Computed values

Within PBE, HfTi3N4 (P4/mmm) (+3% (100) biaxial strain) is found to have a volume of 10.7 Å³ per atom.